## Cs2Cd2S3 (C2/m, monoclinic)
HSE06+D3 results
formation energy: -1.06 eV per atom

## TmGaTe2 (R-3m, rhombohedral)
r2SCAN+rVV10 results
formation energy: -1.03 eV per atom

## Y2Mn3RuGe4 (P-4m2, tetragonal)
r2SCAN results
formation energy: -0.64 eV per atom

## Ta2V3C4 (C2/m, monoclinic)
r2SCAN results
formation energy: -0.59 eV per atom

## Ta2PdS6 (C2/m)
r2SCAN+rVV10 results
formation energy: -0.98 eV per atom

## LuAg8Zn16Al7O32 (I-42m)
r2SCANh results
formation energy: -1.84 eV per atom

## Rb3Bi2I6Cl3 (P-3m1)
r2SCAN+rVV10 results
formation energy: -1.24 eV per atom

## TbMnO4 (I4_1/amd, tetragonal)
r2SCAN+U results
formation energy: -2.55 eV per atom

## Co2NbGa (Fm-3m, cubic)
r2SCAN+rVV10 results
formation energy: -0.36 eV per atom

## LiCa2FeN2 (P4_2/mnm, tetragonal)
r2SCAN results
formation energy: -0.76 eV per atom

## Sc3CrO6 (R-3)
r2SCAN results
formation energy: -3.51 eV per atom

## La3Si (Pnma, orthorhombic)
PBEsol results
formation energy: -0.40 eV per atom

## SnMoO4 (I4_1md, tetragonal)
r2SCAN results
formation energy: -1.93 eV per atom

## Ca2CdAs2 (Cm, monoclinic)
r2SCAN+rVV10 results
formation energy: -1.12 eV per atom

## Bi3Te4 (P-3m1)
optB86b-vdW results
formation energy: -0.21 eV per atom

## Bi14O20(SO4) (Cm, monoclinic)
r2SCAN results
formation energy: -1.34 eV per atom